Calculated properties

Crystal  Symmetry  Case  Method  Remark  Result
Au4Ag4Sn  I4/mmm  -  GGA-PBEsol  without LO-TO splitting  highest zone-center phonon 148 cm⁻¹
cubic ordered FrCl0.25Br0.75  Pm-3m, #221  V_Br^0, 32-site supercell  HSE  -  computed widest gap near the Fermi level 4.122 eV; computed gap between filled and empty levels 0.148 eV; net spin moment of the cell 1 μB; largest spin moment on one atom 0.011 μB
monoclinic ordered Ba0.25Sr0.75CdSbBr  Pm, #6  -  GGA-PBEsol  -  mean distance from Sr to its 6 nearest neighbours 3.201 Å; mean distance from Ba to its 6 nearest neighbours 3.328 Å
tetragonal TiAgAuGa intermetallic  P4/nmm, #129  -  HSE  -  magnetic moment 0.31 μB per atom
trigonal potassium bismuth sulfide KBiS2(10-10) slab  P-3m1, #164  10.5 Å thick layer  MS1  -  ionization energy 5.04 eV
In7GaP7Sb  Cm  neutral Sb-on-P antisite (site 5 of 7), 32-atom cell, from the pure elements  r²SCAN  -  formation energy 0.81 eV
trigonal PdNiAuIn2 intermetallic  P3m1, #156  -  r²SCAN  -  volume 18.0 Å³ per atom
triclinic gallium titanium oxide Ga4TiO8  P-1, #2  S_O (next to 3 Ga), site fraction 1/16  PBE0  -  computed widest gap near the Fermi level 4.579 eV; computed gap between filled and empty levels 4.579 eV
tetragonal CoNi3Cu2 intermetallic  P4mm, #99  (110) surface plane, 5.2 Å thick layer  GAM  -  work function 4.52 eV
monoclinic rhodium silver fluoride RhAg2F8(100) slab  C2/m, #12  4.8 Å thick layer  r²SCAN  -  density of states within about 0.2 eV of the Fermi level 0.331 states/eV per atom; spin polarisation near the Fermi level -91.93 %; largest spin moment on one atom 1.084 μB
trigonal NiAu2Ga2 intermetallic  P3m1, #156  -  HSE  -  computed band gap 0.00 eV
orthorhombic barium calcium zinc sulfide BaCaZnS3  Cmcm, #63  Ca_i^0, 36-site supercell  r2SCAN+D3(BJ)-ATM  doubtful  net spin moment of the cell 0.250 μB; largest spin moment on one atom 0.024 μB
monoclinic manganese chromium cobalt germanide MnCr3Co4Ge4  C2/m, #12  -  PBEsol+DMFT  -  computed band gap 0.00 eV
monoclinic zirconium molybdenum silicide Zr2Mo3Si4  P2_1/c, #14  V_Zr^0, supercell size: 36 atoms, reference: pure elements  r²SCAN  -  formation energy 2.96 eV
Mg5Zn7Ge6O24  P1  -  SevenNet-l3i5 (machine-learned potential)  -  transverse speed of sound in a polycrystal 2.721 km/s; elastic Debye temperature 380.3 K
Zr2InN MAX phase  -  -  r2SCAN+D3(BJ)  -  density of states within about 0.4 eV of the Fermi level 0.385 states/eV per atom
tetragonal ordered In0.2Al0.8Sb  I-4m2, #119  -  PET-MAD-S 1.6 (machine-learned potential)  -  shear modulus (Hill average) 24.79 GPa; Young's modulus (Hill average) 63.66 GPa; elastic constant C11 87.72 GPa; elastic constant C12 21.72 GPa; elastic constant C13 38.04 GPa; elastic constant C33 70.83 GPa
hexagonal hafnium aluminum nitride Hf3AlN2  P6_3/mmc, #194  Ge_Al, site fraction 1/8  r2SCAN+SOC  -  density of states within about 0.4 eV of the Fermi level 0.294 states/eV per atom
triclinic In6N2PAs3  P1, #1  Ge_As (site 2 of 3), site fraction 1/6  GGA-PBEsol  -  lattice constant a 3.902 Å; lattice constant b 7.085 Å; lattice constant c 10.66 Å; mean distance from the doped site to its 4 nearest neighbours 2.621 Å; change in volume per atom -0.210 %
tetragonal cobalt titanium germanide CoTi2Ge2(100) slab  P4/mbm, #127  6.1 Å thick layer  r2SCAN+rVV10  -  surface energy 1.98 J/m²
SrHgAs2O7  P-1  S substituting for O (site 3 of 7), 7.14% S  HSE  doubtful: two programs disagree under PBEsol  lattice constant b 7.227 Å
InGeO3  P-31m  (10-10) surface, 9.2 Å film  r²SCAN  -  electron affinity 4.13 eV
rhombohedral HfSeH2  R-3m, #166  V_H^0 (10-fold site), supercell size: 32 atoms, reference: pure elements  MACE-MPA-0+D3(BJ) (machine-learned potential)  -  formation energy 0.67 eV
trigonal Pd6Ge2Sb  P31m, #157  Pb_Sb, site fraction 1/6  r2SCAN+rVV10  -  density of states within about 0.4 eV of the Fermi level 0.204 states/eV per atom
Ag2In2SeTe3  C2  -  GGA-PBEsol  -  formation energy -0.25 eV per atom
hexagonal BaGa5 intermetallic  P6/mmm, #191  (10-10) surface plane, 7.9 Å thick layer  HSE  doubtful  density of states within about 0.2 eV of the Fermi level 0.225 states/eV per atom
monoclinic Cr2Rh5 intermetallic  C2/c, #15  (001) surface plane, 16.9 Å thick layer  r2SCAN+rVV10  doubtful: it includes the strain energy of another functional's geometry  surface energy 2.18 J/m²
tetragonal strontium bismuth sulfide Sr3BiS4(100) slab  I4/mmm, #139  6.0 Å thick layer  r²SCAN  doubtful  work function 2.09 eV
NaInSeTe  Cc  neutral Se vacancy, 32-atom cell  DD-RSH-CAM  -  computed widest gap near the Fermi level 2.721 eV; computed gap between filled and empty levels 2.721 eV
InAl5N5As  P3m1  S substituting for N (site 1 of 5), 1 in 15  GGA-PBEsol  -  density of states within about 0.4 eV of the Fermi level 0.163 states/eV per atom
tetragonal Ir3Cu intermetallic  P4/mmm, #123  Ir_Cu^0, 32-site supercell  LDA  -  density of states within about 0.4 eV of the Fermi level 0.885 states/eV per atom
Mg2Cd2ZnTe5  I-4m2  neutral Zn vacancy, 50-atom cell  r²SCAN  doubtful: the moment doesn't fit the electron count, so bands are partly filled on this k-mesh  computed widest gap near the Fermi level 1.758 eV; computed gap between filled and empty levels 0.000 eV